According to r2SCAN+rVV10, the (111) surface of gamma′-TiNi₃ (film thickness 8.2 Å) has a workfunction of 5.05 eV. According to HSE06@PBE, PbC2O4 (P-1) has a calculated electronic band gap of 4.11 eV.